DFT results

Q: What does rev-vdW-DF2//r2SCAN+rVV10 give for fluorinated monoclinic HfO2 (001) surface with 7.6 F in bridging sites per nm², after 5.7 HF per nm² adsorbed (1.05 nm² surface cell) (remark: a rebuilt layer, which a real surface needn't reach; the starting surface has a lower form)?
A: The ΔE_vac vs. the unmodified surface (referenced to the potential deep in the slab) is -0.17 eV.

Q: What does ωB97M-V//ωB97X-D3(BJ) give for gaseous PdCp2 (name: bis(cyclopentadienyl)palladium) (remark: a ground state's spin is unsure)?
A: The ΔE(triplet → singlet) excluding zero-point energy is 0.07 eV.

Q: What does PBEsol give for the band of the symmetric C-H stretch of CH3 bonded to C (one mode per cell) at the reacting site before the step O-Ru(EtCp)* + N2H4 → O-Ru(NHNH2)* + EtCpH (earlier: Ru(EtCp)(dmpd) binds at O-H and loses dmpd as Hdmpd; dmpd = 2,4-dimethylpentadienyl) on α-cristobalite SiO2(101) surface with 4.9 single silanol groups per nm² (cell area 1.6 nm²) (remark: not checked against measurements; another conformer than in r2SCAN+rVV10; rough, from few k-points)?
A: The in-plane infrared intensity Ix + Iy per cell is 19 km/mol.

Task: estimate the ωB97M-V/SMD//B3LYP-D4 result for aqueous Si–N bond breaking in Si(NH2)2F–N(SiH3)2 (model cluster for silicon nitride) by the HO2⁻ ion without breaking its O–O bond (3 additional explicit water molecules, 1 M etchant, associative mechanism) (remark: this method missed its lab check).
Answer: Eel(reactant complex) − Eel(separated reactants) -36.7 kJ/mol, electronic energy ΔE of transition state 1 (hydrogen transfer and Si–O bond formation) referenced to the free reactants -28.5 kJ/mol, electronic energy of intermediate 1 (adduct) referenced to the infinitely separated reactants -94.0 kJ/mol, ΔE(TS2, H transfer) relative to separated reactants -72.7 kJ/mol, ΔE_elec of INT2 (adduct) vs. separated reactants -91.0 kJ/mol and electronic energy of the third transition state relative to the separated reactants (Si-O forms and 2 H transfers) -41.5 kJ/mol

Task: estimate the RPBE ΔSCF on r2SCAN+rVV10 geometries result for a C atom (in C4H12NSi; bonded to 3 H and Si) of reacted SiMe2(NMe2)2 (split into C4H12NSi (on Ta) and C2H6N (on Ta)) on bare θ-TaN(0001), ending in Ta (coverage 1.12 per nm²) (remark: its lab check passed, but had no case like this; the surface is metastable, as it has a lower form; other products may be lower; the hole is probably overscreened in this small cell).
Answer: C 1s core-level binding energy relative to EF (calibrated against one experimental peak) 284.43 eV

Task: estimate the r2SCAN+rVV10//rev-vdW-DF2 result for Hf(MeCp)2N adsorbed on Hf/N-terminated HfN(100) (remark: the same calculation in rev-vdW-DF2 missed its lab check; an adsorbate's ring lies on the surface, and has nearly left its metal).
Answer: formation energy w.r.t. Hf(s) + CH4(g) + NH3(g) + H2(g) 9.64 eV

Q: What does HSE06 on r2SCAN geometries give for Sb on As's site at the Ga core of the 30° Shockley partial in GaAs [No. 216] (Burgers vector 1/6⟨112⟩, line along ⟨110⟩, glide plane (111), core structure: glide set, with its core atoms paired along the line, one defect per 16.0 Å of line) (remark: the same calculation in r2SCAN missed its lab check in Si)?
A: The binding energy to the dislocation (positive = attractive) at a Fermi level 0.42 eV above the VBM is 0.24 eV and the binding energy to the dislocation (positive = attractive) at a Fermi level 1.27 eV above the VBM is 0.24 eV.

Q: What does r2SCAN on r2SCAN+rVV10 geometries give for a C atom (bonded to 4 C; one of 2 alike) of intact adsorbed 2,2,6,6-tetramethyl-3,5-heptanedione (enol) on clean Cu(111) (adsorption density 0.67 nm⁻²)?
A: The ground-state partial charge on C from Bader analysis is 0.09 e, the final-state Bader charge of C, including the core-hole charge is -0.99 e, the Bader electrons gained by the adsorbate upon core-hole creation (overestimates the charge transfer) is 0.43 and the max–min spread in initial-state C 1s chemical shifts among like atoms is 0.17 eV.

Q: What does r2SCAN give for InSb:Te (F-43m, N_Te = 4.5×10²⁰ cm⁻³, 3.12% of Sb sites) (periodically repeated neutral impurity, at the pure host's r2SCAN+rVV10 lattice constants, SOC not included) (remark: not checked against measurements; the sampled k-points may miss some valleys)?
A: The EF relative to the CB edge (undoped host, equal number of excess electrons, jellium countercharge) is 0.938 eV.

Task: estimate the r2SCAN result for a Ga atom (neighbours O at 1.82, 1.85, 1.88 and 1.97 Å; nearest metal Ga at 2.82 Å; 2.32 Å from the defect) at an O vacancy (charge +2; the missing O was bonded to 4 Ga; nearest metals Ga at 2.1 Å, Ga at 2.1 Å, Ga at 2.3 Å, Ga at 2.4 Å and Ga at 3.1 Å) in Ga2O3 (amorphous) (remark: such values missed their lab check; a learned potential made the glass).
Answer: quadrupole interaction constant C_Q of the ⁷¹Ga nucleus 40.2 MHz and electric-field-gradient (EFG) asymmetry η 0.55

Q: What does r2SCAN ΔSCF on HSE06 geometries give for an As atom (bonded to 1 Al at 2.43 Å and 3 Ga at 2.45 to 2.48 Å; 4.1 Å from the defect's centre; 4.9 Å into the Al0.25Ga0.75As from the interface) at Ga on As's site (charge -1; spin moment 1 μB; 4.9 Å into the Al0.25Ga0.75As from the interface) in a stack of Al0.25Ga0.75As coherently grown on (001)-oriented GaAs (remark: atoms' shifts narrowly missed their lab check; one small model of the interface; the alloy is an ordered stand-in; the mean of any spin-split line; not converged with the cell's size; includes this model's interface dipole)?
A: The ΔEB(As 3d) with respect to the mean EB inside the GaAs without the defect is -0.41 eV.

Q: What does r2SCAN give for a substitutional palladium impurity at the indium site in InAl3As4 [No. 215] (alloy with ordered site occupancies)?
A: The d_min(Pd–As), q = +2 is 2.46 Å, the Pd off-site displacement, q = +2 is 0.05 Å, the d_min(Pd–As), q = -2 is 2.47 Å, the Pd off-site displacement, q = -2 is 0.01 Å, the d_min(Pd–As), q = -3 is 2.45 Å and the Pd off-site displacement, q = -3 is 0.01 Å.

Q: What does LAK on r2SCAN geometries give for an O atom (bonded to 3 In and 1 Zn at 2.00 to 2.36 Å) in amorphous In-Zn oxide (In:Zn = 1:3) (defect-free, quenched sample 7) (remark: such values missed their lab check; a learned potential made the glass)?
A: The ¹⁷O quadrupolar coupling constant C_Q is -1.96 MHz.

Q: What does PBEsol give for diffusion of the pair of substitutional Mo and a vacancy on Si sites in bulk C54 TiSi2 (remark: not checked against measurements)?
A: The migration barrier Em is 1.30 eV.

Q: What does r2SCAN ΔSCF on r2SCAN+rVV10 geometries give for a W atom (in F5W; bonded to 5 F, and to O of the surface) of the adsorbed product of the step O-H* + WF6 → O-WF5* + HF on OH-terminated 4H-SiC(0001) (one OH per surface Si atom) (adsorption density 1.02 nm⁻²) (remark: its lab check passed, but had no case like this; an idealized termination; its calibration, in a metal, may not carry over; the product may have lower forms; less sure, as electrons probably drifted into a level that the hole pulls down; functionals disagree widely; less sure for a transition metal in a compound)?
A: The binding energy Eb of the tungsten 4f7/2 level with respect to the vacuum level of the surface without adsorbates (calibrated to one measured line) is 41.74 eV.

Task: estimate the ωB97X-D3(BJ) result for gaseous Zr(tBu)(OMe)3⁺ (doublet, cation of: (tert-butyl)trimethoxozirconium).
Answer: charge on the Zr atom from Hirshfeld population analysis (HPA) 0.86 e, Hirshfeld charge on the tert-butyl group 0.49 e, Hirshfeld charge on each methoxy ligand -0.12 e, Hirshfeld spin population on the Zr atom 0.16, tert-butyl ligand spin population (Hirshfeld) 0.83 and Hirshfeld spin population on each methoxy ligand 0.01

Task: estimate the PBEsol on HSE06 geometries result for a bismuth-vacancy complex (Bi_Si–V_Si) in Si-I (charge -1, spin 1, about C3v symmetry, nucleus: Bi with 3 Si at 2.71 Å, part of the defect, 3.27 Å from the atom with the most spin).
Answer: spin density integrated over the atom's Voronoi cell 0.027 electrons

Q: What does optB88-vdW//rev-vdW-DF2 give for the reaction Ni(CH2CHCH2)2* → Ni(CH2CHCH2)(CH2CCH2)* + H* on Ni-terminated δ-Ni2Si(100) (axes b < a < c) precovered with 2.9 N(CH3)2 per nm² (1.05 nm² cell) (remark: the same calculation in rev-vdW-DF2 missed its lab check on clean surfaces' barriers; the layer rearranges into a higher form than its reference, and a lower one may exist; it binds differently on the clean surface)?
A: The ETS(covered) − ETS(clean), both relative to the gas phase is 1.48 eV.

Q: What does HISS give for V_O near the Al2O3/GaN(0001) interface (GaN(000-1)/a-Al2O3, N face, interface 2, distance 1.1 Å into a-Al2O3) (remark: one site in one model; one charge is only metastable; the glass itself may hold the carrier; the defect moves or rebonds away from this site; the same calculation in HSE06 missed its lab check)?
A: The 0/-1 trap level above the GaN valence band edge is 4.26 eV and the -1/-2 trap level above the GaN valence band edge is 4.61 eV.

Q: What does r2SCAN with a full core hole give for an O atom (neighbours In at 2.14 Å (which has 5 O), In at 2.32 Å (6 O), In at 2.34 Å (6 O), In at 2.41 Å (6 O)) in In-Ga-Zn oxide (amorphous, 3:1:1 metal atomic ratio) (quenched structure 6, no defects, broadening of 1 eV, energy axis shifted so the ZnO peak matches experiment) (remark: not checked against measurements; a learned potential made the glass)?
A: The O K-edge absorption intensity at the top of peak 1 of 2 (as a cross section) is 0.94 Mb and the σ_abs at O K-edge peak 2 of 2 is 0.78 Mb.

Q: What does PBEsol ΔSCF on HSE06 geometries give for an Al atom (bonded to 1 H at 1.61 Å and 3 O at 1.72 to 1.83 Å; bonded to the added H; 2.4 Å into the amorphous Al2O3 from the interface) at an O vacancy with added 2 H (charge 0; 0.8 Å into the amorphous Al2O3 from the interface) in a stack of a-Al2O3/a-SiO2 stack (remark: atoms' shifts narrowly missed their lab check; one small model of the interface; the frozen core made Al's shifts 12% off in test molecules)?
A: The ΔEB(Al 2p) relative to the same atom in the defect-free system is 0.45 eV, the Al 2p initial-state shift referenced to the same atom without the defect is 0.71 eV and the Al 2p chemical shift due to final-state effects, relative to the same atom in the defect-free system is -0.26 eV.

Task: estimate the HSE06+rVV10 on r2SCAN+rVV10 geometries result for single Ga atom on S-deficient freestanding monolayer 1T-HfS2, with a closest pair of S atoms removed from the top and bottom surfaces (remark: not checked against measurements; may not be converged; assumes that the spin changes freely).
Answer: energy barrier for passing through the monolayer from its lowest-energy site 0.24 eV

Q: What does r2SCAN+rVV10 give for SiH2I2 on clean GaN(10-10) (associative (non-dissociative) adsorption at 1.01 nm⁻²) (remark: at best metastable, as a reacted form is lower in r2SCAN+rVV10)?
A: The shortest adsorbate–surface I–Ga distance is 3.00 Å, the maximum change in I–Si bond length upon adsorption is 0.025 Å and the maximum change in Si–H bond length upon adsorption is -0.001 Å.

Task: estimate the HSE06 result for an H atom in an interstitial position near the boundary between orthorhombic HfO2(100) and amorphous Al2O3 (3.5 Å from interface 1 in a-Al2O3, bonded to 1 O for q = +1 and to 2 Al for q = -1) (remark: one site in one model; its depth differs with its charge).
Answer: net magnetic moment (spin only) in charge state +1 0.00 μB, shortest bond distance from the H atom, to a neighbouring O, charge state +1 0.970 Å and IAO partial charge on H (charge state +1) 0.38 e